Calculations on Cu₂Co₃Ni₃ [P4mm, No. 99] with SevenNet-0 (machine-learned potential) yield a volume of 11.1 Å³/atom.